Simulation summary

K2BiSbF12 (Cmmm) by SCAN (remark: doubtful: it includes the strain energy of another functional's geometry) → energy of mixing from KBiF6 and KSbF6 in the P42/mcm structure 0.408 meV/atom